{"formula": "bare TiN(100)", "case": "reaction [C7H8N]* + MoO2Cl2 → Cl* + [C7H8N]MoO2Cl at a full inhibitor layer of p-toluidine (bound by toluidine → C7H8N* + ½ H2; 5.6 per nm²), less one molecule per cell,, 1.78 nm² cell", "xc": "r²SCAN+rVV10", "remark": "not checked against measurements; in the adsorbed product the ligand only bridges to the surface", "ΔE_rxn (separated reactants → adsorbed products) [eV]": -1.86}
{"formula": "bare Ru(10-10) surface", "case": "reaction Hf(NMe2)4 → Hf(NMe2)3* + NMe2* (Hf(NMe2)4 = tetrakis(dimethylamido)hafnium) at a full inhibitor layer of (dimethylamino)trimethylsilane (bound by SiMe3(NMe2) → SiC5H14N* + ½ H2; 2.2 per nm²), A = 0.92 nm² per cell", "xc": "rev-vdW-DF2//r²SCAN+rVV10", "remark": "not checked against measurements; its electronic state is in doubt; r2SCAN+rVV10's magnetism here may be an artefact; the inhibitors move aside, over an unknown barrier", "ΔE_rxn (separated reactants → adsorbed products) [eV]": 1.02}
{"formula": "bare Cu(111) surface", "case": "reaction Ru(PhEt)(Et-chd) → C16H21Ru* + H* (by C-H scission; Ru(PhEt)(Et-chd) = (1-ethyl-1,4-cyclohexadiene)(ethylbenzene)ruthenium), A = 1.48 nm² per cell", "xc": "RPBE//r²SCAN+rVV10", "remark": "not checked against measurements", "ΔE_rxn (separated reactants → adsorbed products) [eV]": 1.90}
{"formula": "amorphous HfO2 with 6.7 OH per nm²", "case": "reaction [C2H5O]* + Hf(MeCp)2Me(OMe) → Me* + [C2H5O]Hf(MeCp)2(OMe) (Hf(MeCp)2Me(OMe) = methoxo(methyl)bis(methylcyclopentadienyl)hafnium) at a full inhibitor layer of ethanol (bound by EtOH + OH* → C2H5O* + H2O; 5.9 per nm²), less one molecule per cell,, 1.19 nm² cell", "xc": "rev-vdW-DF2//r²SCAN+rVV10", "remark": "not checked against measurements; one patch of a glass that a learned potential made", "ΔE_rxn (separated reactants → adsorbed products) [eV]": -0.52, "reaction energy including product desorption, relative to the separated reactants [eV]": 0.34}
{"formula": "amorphous SiO2 film surface with an areal OH density of 4.1/nm²", "case": "reaction C10H23Si* + H2 → C10H24Si + H* at a full inhibitor layer of (dimethylamino)dimethyl(octyl)silane (bound by SiMe2(nOct)(NMe2) + H* → SiC10H23* + C2H7N; 2.8 per nm²), A = 1.45 nm² per cell", "xc": "r²SCAN+rVV10", "remark": "this method missed its lab check on layers' densities and losses; one patch of a glass that a learned potential made; the reference surface relaxed to a lower form; the slab has a lower form", "ΔE_rxn (separated reactants → adsorbed products) [eV]": 0.95, "reaction energy including product desorption, relative to the separated reactants [eV]": 1.95, "byproduct desorption energy, E_des [eV]": 1.00}
{"formula": "amorphous Si3N4 with 4.3 NH2 and 4.3 NH per nm², carrying the product of N-H* + Ru(acac)3 → N-Ru(acac)2* + Hacac", "case": "reaction Ru(acac)2* + H2 → RuH(acac)* + Hacac, A = 2.33 nm² per cell", "xc": "optB88-vdW//r²SCAN+rVV10", "remark": "not checked against measurements; its edge-sharing tetrahedra may be unusually reactive; one patch of a glass that a learned potential made; the slab has a lower form", "ΔE_rxn (separated reactants → adsorbed products) [eV]": 0.81, "reaction energy including product desorption, relative to the separated reactants [eV]": 2.02, "byproduct desorption energy, E_des [eV]": 1.21}
{"formula": "bare cubic TaN(100), distorted", "case": "reaction [C2H6N]* + HfCl4 → Cl* + [C2H6N]HfCl3 at a full inhibitor layer of bis(dimethylamino)dimethylsilane (bound by SiMe2(NMe2)2 → SiC4H12N* + C2H6N*; 1.3 per nm²), 1.54 nm² cell", "xc": "optB88-vdW//r²SCAN+rVV10", "remark": "not checked against measurements; its electronic state is in doubt; the ideal slab's distortion is peculiar to this cell", "reaction energy including product desorption, relative to the separated reactants [eV]": -0.27}
{"formula": "bare W(110) surface", "case": "reaction C8H17S* → C8H17* + S* at a full inhibitor layer of 1-octanethiol (bound by OctSH → C8H17S* + ½ H2; 6.1 per nm²), A = 1.48 nm² per cell", "xc": "RPBE//r²SCAN+rVV10", "remark": "r2SCAN+rVV10 missed its lab check on layers' densities and losses; the products may lie far above their lowest places", "ΔEr (products adsorbed on the surface) [eV]": 0.48}